Computed values

We ran r2SCAN+rVV10 on a free-standing (110) film of 8 cation layers cut from polar orthorhombic (Pca21) Hf0.5Zr0.5O2 (polar axis c, Hf and Zr in alternate planes, with 1 × (O replaced by 2 F) on each face per 37 Å² cell) (remark: not checked against measurements; the k-mesh can miss a band edge) and found that its χ (bulk CBM, two-surface average) is 3.74 eV. We ran HSE06 on r2SCAN+rVV10 geometries on an unsupported 2-cation-layer HfO2 (-111) slab cleaved from the monoclinic P21/c phase (bare) (remark: not checked against measurements; the k-mesh can miss a band edge) and found that its χ (bulk CBM, two-surface average) is 2.14 eV. We ran one-shot HSE06 on r2SCAN+rVV10 orbitals and geometries on a freestanding (-201)-oriented film of θ-phase Al2O3 (C2/m, 10 cation layers thick) (indexed on a 11.8 × 2.9 × 5.6 Å cell, bare) (remark: not checked against measurements; the k-mesh can miss a band edge) and found that its χ (bulk CBM, two-surface average) is 2.64 eV. We ran one-shot HSE06 on r2SCAN+rVV10 orbitals and geometries on a free-standing (-111) film of 5 cation layers cut from monoclinic (P21/c) ZrO2 (with 4 H2O taken up on each face per 44 Å² cell) (remark: not checked against measurements; some molecules are loosely bound and turn easily; sensitive to the arrangement of H; the k-mesh can miss a band edge) and found that its χ (bulk CBM, two-surface average) is 0.98 eV. We ran one-shot HSE06 on r2SCAN+rVV10 orbitals and geometries on a free-standing (100) film of 6 cation layers cut from rutile (P42/mnm) SnO2 (2×1 cell, with 1 × (O replaced by 2 F) on each face per 30 Å² cell) (remark: not checked against measurements; a one-shot gap may be too wide; the k-mesh can miss a band edge) and found that its χ (bulk CBM, two-surface average) is 7.10 eV. When a free-standing wurtzite (P6_3mc) AlN(0001) slab with 6 cation layers (2×2 cell, with 2 × (F⁻ added on the positive face and H⁺ added on the negative face) per 33 Å² cell) is calculated with one-shot HSE06 on r2SCAN+rVV10 orbitals and geometries (remark: not checked against measurements; sensitive to the arrangement of H; the k-mesh can miss a band edge), the electron affinity from the bulk CBM at the positive polar surface is 2.82 eV and the electron affinity of the P− face measured from the bulk EC is 2.31 eV. We ran one-shot HSE06 on r2SCAN+rVV10 orbitals and geometries on a freestanding (110)-oriented film of rocksalt MgO (Fm-3m, 10 cation layers thick) (2×2 cell, with 2 × (O replaced by 2 F) on each face per 50 Å² cell) (remark: not checked against measurements; the k-mesh can miss a band edge) and found that its χ (bulk CBM, two-surface average) is 1.85 eV. When a free-standing rutile (P42/mnm) GeO2(101) slab with 6 cation layers (at -2% biaxial strain, bare) is calculated with r2SCAN+rVV10 (remark: not checked against measurements; the k-mesh can miss a band edge), the χ (bulk CBM, two-surface average) is 5.31 eV. When an unsupported (100) nanosheet of 8 cation layers taken from the Pbcn polymorph of TiO2 (isostructural with α-PbO2) (indexed on a 4.5 × 5.5 × 4.9 Å cell, bare) is calculated with one-shot HSE06 on r2SCAN+rVV10 orbitals and geometries (remark: not checked against measurements; one-shot gaps come out too wide in this compound; the k-mesh can miss a band edge), the χ (bulk CBM, two-surface average) is 4.24 eV. We ran one-shot HSE06 on r2SCAN+rVV10 orbitals and geometries on a freestanding (01-12)-oriented α-Ga2O3 (corundum structure, R-3c) film 8 cation layers thick (indexed on a 5.0 × 5.0 × 13.4 Å cell, bare) (remark: not checked against measurements; the k-mesh can miss a band edge) and found that its χ (bulk CBM, two-surface average) is 3.50 eV.